Calculated properties

With r2SCAN, we obtain for ZrZnGa (space group Pnma, No. 62) a 4p orbital population per Ga atom (occupied states) of 2.9 and an occupied Ga 4p band centre relative to EF of -2.87 eV.

With r2SCAN, we obtain for Zr10CrSb4As (space group I422, No. 97) a 4d orbital population per Zr atom (occupied states) of 3.2, an occupied Zr 4d band centre relative to EF of -1.76 eV, a 3d orbital population per Cr atom (occupied states) of 4.9, an occupied Cr 3d band centre relative to EF of -1.96 eV, a 5s orbital population per Sb atom (occupied states) of 1.5 and an occupied Sb 5s band centre relative to EF of -10.27 eV.

Calculations on Bi2FeSbO8 (space group Cmmm, No. 65) with r2SCAN+U yield a 6s orbital population per Bi atom (occupied states) of 1.4, an occupied Bi 6s band centre relative to EF of -9.14 eV, a 6p orbital population per Bi atom (occupied states) of 1.1, an occupied Bi 6p band centre relative to EF of -5.37 eV, a 3d orbital population per Fe atom (occupied states) of 5.6 and an occupied Fe 3d band centre relative to EF of -6.98 eV.

With r2SCAN+rVV10, we obtain for Tl4OF2 (space group I-42m) a 2p orbital population per F atom (occupied states) of 5.6 and an occupied F 2p band center relative to the valence band maximum of -3.86 eV.

With r2SCAN+U, we obtain for KNa2CrO4 (space group I222) a 3p orbital population per K atom (occupied states) of 6.0, an occupied K 3p band center relative to the valence band maximum of -13.89 eV, a 3d orbital population per Cr atom (occupied states) of 3.9, an occupied Cr 3d band center relative to the valence band maximum of -4.98 eV, a 2p orbital population per O atom (occupied states) of 5.0 and an occupied O 2p band center relative to the valence band maximum of -3.85 eV.

With r2SCAN+rVV10, we obtain for La2Y2CBi2 (space group I4/mmm, No. 139) a 5d orbital population per La atom (occupied states) of 2.1, a 4f orbital population per La atom (occupied states) of 0.2, an occupied La 4f band centre relative to EF of -1.83 eV, a 4d orbital population per Y atom (occupied states) of 2.0, a 2p orbital population per C atom (occupied states) of 3.2 and an occupied C 2p band centre relative to EF of -2.37 eV.

Calculations on InAsSe (space group Pnma, No. 62) with r2SCAN+rVV10 yield a 5s orbital population per In atom (occupied states) of 1.1, an occupied In 5s band center relative to the valence band maximum of -5.67 eV, a 5p orbital population per In atom (occupied states) of 1.6, a 4s orbital population per As atom (occupied states) of 1.7, an occupied As 4s band center relative to the valence band maximum of -10.01 eV and a 4p orbital population per As atom (occupied states) of 3.3.

Calculations on In2TiF8 (space group C2/m) with r2SCAN+U+rVV10 yield a 5s orbital population per In atom (occupied states) of 0.9, an occupied In 5s band center relative to the valence band maximum of -3.70 eV, a 5p orbital population per In atom (occupied states) of 0.7, an occupied In 5p band center relative to the valence band maximum of -3.77 eV, a 3d orbital population per Ti atom (occupied states) of 1.7 and an occupied Ti 3d band center relative to the valence band maximum of -5.11 eV.

With r2SCAN, we obtain for Sr2Au7Sb (space group P-4m2, No. 115) a 5d orbital population per Au atom (occupied states) of 9.8, an occupied Au 5d band centre relative to EF of -4.43 eV, a 5s orbital population per Sb atom (occupied states) of 1.8, an occupied Sb 5s band centre relative to EF of -9.45 eV, a 5p orbital population per Sb atom (occupied states) of 3.8 and an occupied Sb 5p band centre relative to EF of -3.47 eV.

Calculations on CdTe with r2SCAN+rVV10 yield a 4d orbital population per Cd atom (occupied states) of 10, an occupied Cd 4d band center relative to the valence band maximum of -8.31 eV, a 5s orbital population per Te atom (occupied states) of 1.9, an occupied Te 5s band center relative to the valence band maximum of -10.76 eV, a 5p orbital population per Te atom (occupied states) of 5.1 and an occupied Te 5p band center relative to the valence band maximum of -1.99 eV.

With r2SCAN, we obtain for BaNi3As3 (space group Pm-3n, No. 223) a 5p orbital population per Ba atom (occupied states) of 6.0, an occupied Ba 5p band centre relative to EF of -13.37 eV, a 3d orbital population per Ni atom (occupied states) of 8.9, an occupied Ni 3d band centre relative to EF of -2.02 eV, a 4s orbital population per As atom (occupied states) of 1.7 and an occupied As 4s band centre relative to EF of -11.27 eV.

Calculations on ScMg3Au2 (space group Pmc21, No. 26) with r2SCAN yield a 3d orbital population per Sc atom (occupied states) of 2.0, an occupied Sc 3d band centre relative to EF of -1.91 eV, a 5d orbital population per Au atom (occupied states) of 9.7 and an occupied Au 5d band centre relative to EF of -5.27 eV.

Calculations on Dy4O4(BO3)Cl (space group P21/c, No. 14) with r2SCAN yield a 5d orbital population per Dy atom (occupied states) of 1.2, an occupied Dy 5d band center relative to the valence band maximum of -2.28 eV, a 2p orbital population per B atom (occupied states) of 1.0, an occupied B 2p band center relative to the valence band maximum of -4.61 eV, a 2p orbital population per O atom (occupied states) of 4.9 and an occupied O 2p band center relative to the valence band maximum of -1.91 eV.

With r2SCAN, we obtain for BaCuIn4 (space group Pmma, No. 51) a 5p orbital population per In atom (occupied states) of 2.2 and an occupied In 5p band centre relative to EF of -3.09 eV.

With r2SCAN, we obtain for BaYRh4 (space group F-43m, No. 216) a 5p orbital population per Ba atom (occupied states) of 5.8, an occupied Ba 5p band centre relative to EF of -12.86 eV, a 4d orbital population per Y atom (occupied states) of 2.1, an occupied Y 4d band centre relative to EF of -2.28 eV, a 4d orbital population per Rh atom (occupied states) of 8.4 and an occupied Rh 4d band centre relative to EF of -2.07 eV.

With r2SCAN, we obtain for Hf3NiC (space group Cmcm, No. 63) a 5d orbital population per Hf atom (occupied states) of 3.0, an occupied Hf 5d band centre relative to EF of -2.20 eV, a 3d orbital population per Ni atom (occupied states) of 8.8, an occupied Ni 3d band centre relative to EF of -2.29 eV, a 2p orbital population per C atom (occupied states) of 3.4 and an occupied C 2p band centre relative to EF of -3.14 eV.

Calculations on Rb2SeCl4 (space group I4/mmm, No. 139) with r2SCAN+rVV10 yield a 4p orbital population per Rb atom (occupied states) of 6.0, an occupied Rb 4p band center relative to the valence band maximum of -9.63 eV, a 4p orbital population per Se atom (occupied states) of 3.7, a 3p orbital population per Cl atom (occupied states) of 5.5 and an occupied Cl 3p band center relative to the valence band maximum of -2.42 eV.

Calculations on NdPd2Ge2 (space group I4/mmm, No. 139) with r2SCAN yield a 4p orbital population per Ge atom (occupied states) of 2.9 and an occupied Ge 4p band centre relative to EF of -3.28 eV.

Calculations on C13H17Cl2N5O2Pt (space group P-1, No. 2) with r2SCAN+rVV10 yield a 2p orbital population per N atom (occupied states) of 3.3, an occupied N 2p band center relative to the valence band maximum of -6.78 eV, a 1s orbital population per H atom (occupied states) of 0.6, an occupied H 1s band center relative to the valence band maximum of -6.56 eV, a 3p orbital population per Cl atom (occupied states) of 5.6 and an occupied Cl 3p band center relative to the valence band maximum of -2.11 eV.

With r2SCAN, we obtain for Hf9W4Fe (space group P63/mmc) a 5d orbital population per Hf atom (occupied states) of 3.0, an occupied Hf 5d band centre relative to EF of -1.66 eV, a 5d orbital population per W atom (occupied states) of 5.0, an occupied W 5d band centre relative to EF of -2.10 eV, a 3d orbital population per Fe atom (occupied states) of 6.9 and an occupied Fe 3d band centre relative to EF of -1.86 eV.

With r2SCAN, we obtain for Cu5ZnSi (space group Cmcm, No. 63) a 3d orbital population per Cu atom (occupied states) of 9.8, an occupied Cu 3d band centre relative to EF of -3.51 eV, a 3d orbital population per Zn atom (occupied states) of 10, an occupied Zn 3d band centre relative to EF of -7.77 eV, a 3p orbital population per Si atom (occupied states) of 3.6 and an occupied Si 3p band centre relative to EF of -4.41 eV.

Calculations on MgNi2Zn (space group Fm-3m, No. 225) with r2SCAN yield a 3d orbital population per Ni atom (occupied states) of 9.1, an occupied Ni 3d band centre relative to EF of -1.81 eV, a 3d orbital population per Zn atom (occupied states) of 10 and an occupied Zn 3d band centre relative to EF of -7.26 eV.

With r2SCAN, we obtain for Pd2CuZn (space group P4/mmm, No. 123) a 4d orbital population per Pd atom (occupied states) of 9.5, an occupied Pd 4d band centre relative to EF of -3.09 eV, a 3d orbital population per Cu atom (occupied states) of 9.8, an occupied Cu 3d band centre relative to EF of -2.22 eV, a 3d orbital population per Zn atom (occupied states) of 10 and an occupied Zn 3d band centre relative to EF of -7.36 eV.

Calculations on YZrRuIr (space group P4mm, No. 99) with r2SCAN yield a 4d orbital population per Y atom (occupied states) of 2.1, an occupied Y 4d band centre relative to EF of -2.66 eV, a 4d orbital population per Zr atom (occupied states) of 2.8, an occupied Zr 4d band centre relative to EF of -3.11 eV, a 4d orbital population per Ru atom (occupied states) of 7.4 and an occupied Ru 4d band centre relative to EF of -2.30 eV.